DFT results

| Crystal | Space group | System | Theory | Result | observed |
|---|---|---|---|---|---|
| rhombohedral NbKO3 | - | +1% uniaxial strain along [1-100] | r²SCAN | mass density 4.588 g/cm³; mean NN distance 2.062 Å | unstrained NbKO3 (orthorhombic, Amm2): density = 4.617 g/cm³ |
| Sr4PBiO | I4mm | - | r²SCAN | mass density 4.890 g/cm³; mean NN distance 2.757 Å; lattice parameter a 4.885 Å; c 17.26 Å; mean first-shell distance at the Sr site 2.556 Å | - |
| Mg4S5O3 | R3 | - | r²SCAN | mass density 2.824 g/cm³; mean NN distance 1.937 Å; lattice parameter a 7.997 Å; c 9.732 Å; average O nearest-neighbor distance 1.740 Å; average S nearest-neighbor distance 1.867 Å | - |
| WMoAgAl9 | P312 | - | r²SCAN | mass density 5.682 g/cm³; mean NN distance 2.735 Å; lattice parameter a 4.918 Å; c 8.797 Å; Ag-site bond length averaged over the 12 nearest neighbours 2.783 Å | - |